Calculated properties

| formula | system | theory | quadrupole coupling constant of ⁶⁷Zn [MHz] | Voronoi atomic spin population ρ [electrons] |
|---|---|---|---|---|
| wurtzite ZnO | Ag–Mg complex (Ag(Zn)–Mg(Zn)), charge +1, spin 1, about C1 symmetry, nucleus: Zn with 4 O at 1.95 to 2.02 Å, 3.41 Å from the atom with the most spin | DD-PBE0 on HSE06 geometries | 12.7 | 0.005 |